First-principles data

We ran HISS on the gallium-hydrogen pair (Ga_Si–H_i) in α-quartz SiO2 (net spin moment: 1 μB for charge -1, 0 μB for charge -2, metastable defect configuration for charge -2) (remark: it has rearranged away from the named sites; one charge is never the lowest (negative U); the pair isn't bound at some charges; this method missed its lab check) and found that its transition level above valence band (-1/-2) is 7.49 eV and its transition level below conduction band (-1/-2) is 1.49 eV.

When Hg on Si's site in zinc-blende SiGe [F-43m] (an ordered alloy, net spin 1 μB at charge -1 and 0 μB at charge -2) is calculated with DD-r²SCAN, the transition level above valence band (-1/-2) is 0.62 eV and the transition level below conduction band (-1/-2) is 0.47 eV.

We ran HSE06 on a nitrogen-on-oxygen substitution (N_O) in ZnGaInO4 [P2/m] (ordered cations, at the O site with nearest neighbours 2 Ga + 2 Zn (d_avg = 2.03 Å), spin moment 1 μB in the 0 charge state and 0 μB in the -1 charge state) and found that its transition level above valence band (0/-1) is 2.14 eV and its transition level below conduction band (0/-1) is 0.88 eV.

When the N_O defect in a-In-Ga-Zn-O with a cation ratio of In:Ga:Zn = 4:1:1 (O site, originally CN = 4 with r(O–In) = 2.05, 2.18, 2.26, 2.46 Å) is calculated with r2SCAN (remark: a learned potential made the glass; not checked against measurements, and a related check on crystals missed; one site in one model), the transition level above valence band (+1/-1) is 1.01 eV.

When a tantalum-on-barium substitution (Ta_Ba) in tetragonal TiBaO3 is calculated with DD-RSH-CAM (remark: the perfect host is probably unstable at 0 K; spin-orbit coupling matters here, and is left out; less sure for a partly filled d or f shell), the transition level above valence band (+3/+2) is 3.36 eV and the transition level below conduction band (+3/+2) is 0.99 eV.

When In-site Ge in free-standing InSe single layer is calculated with r²SCAN+rVV10 (remark: such values missed their lab check), the transition level above valence band (+1/0) is 1.45 eV, the transition level below conduction band (+1/0) is 0.62 eV, the transition level relative to the vacuum level (+1/0) is -4.82 eV, the transition level above valence band (0/-1) is 1.93 eV, the transition level below conduction band (0/-1) is 0.14 eV and the transition level relative to the vacuum level (0/-1) is -4.34 eV.

When isolated O adatom on an unsupported BiOCl monolayer is calculated with r²SCAN+rVV10 (remark: the same atoms are lower as another defect; a charge between them is left out, and may be lower; such values missed their lab check), the transition level above valence band (+2/0) is 0.60 eV, the transition level below conduction band (+2/0) is 2.60 eV and the transition level relative to the vacuum level (+2/0) is -7.11 eV.

When a chromium-on-zirconium substitution (Cr_Zr) in monoclinic ZrO2 (spin state with total moment 1 μB for defect charge +1 and 2 μB for defect charge 0) is calculated with DD-r²SCAN, the transition level above valence band (+1/0) is 1.05 eV and the transition level below conduction band (+1/0) is 4.96 eV.

When a magnesium-on-hafnium substitution (Mg_Hf) in ferroelectric orthorhombic HfO2 is calculated with DD-RSH-CAM (remark: a charge may not be stable), the transition level above valence band (+2/+1) is 0.46 eV, the transition level below conduction band (+2/+1) is 6.65 eV, the transition level above valence band (+1/0) is 1.60 eV, the transition level below conduction band (+1/0) is 5.50 eV, the transition level above valence band (0/-2) is 2.13 eV and the transition level below conduction band (0/-2) is 4.97 eV.

In the lab, Si (Fd-3m) shows a defect level above the valence band of 0.28 eV (for Mo, donor, interstitial, activation energy). When interstitial Mo in diamond cubic Si [Fd-3m] (in its lowest form at each charge) is calculated with DD-r²SCAN, the transition level above valence band (+1/0) is 0.26 eV, the pressure coefficient of the transition level's height above the valence band (+1/0) is -14 meV/GPa and the pressure coefficient of the transition level's depth below the conduction band (+1/0) is -3 meV/GPa.

When Br on O's site in hexagonal La2O3 [P-3m1] (on the 1a site with 6 La + 6 O neighbours at a mean 2.94 Å) is calculated with HSE06 (remark: r2SCAN misplaces the host's 4f levels; a less sure level; may be too shallow; the host's gap may be too narrow; this method missed its lab check), the transition level above valence band (+1/0) is 4.82 eV and the transition level below conduction band (+1/0) is 0.45 eV.

We ran DD-RSH-CAM on a carbon interstitial (C_i) in corundum (Al2O3) (remark: a lower state may be missing; the host's gap may be too wide; this method missed its lab check) and found that its transition level above valence band (+4/+2) is 4.66 eV, its transition level below conduction band (+4/+2) is 5.32 eV, its transition level above valence band (+2/0) is 5.96 eV, its transition level below conduction band (+2/0) is 4.02 eV, its transition level above valence band (0/-1) is 6.20 eV and its transition level below conduction band (0/-1) is 3.78 eV.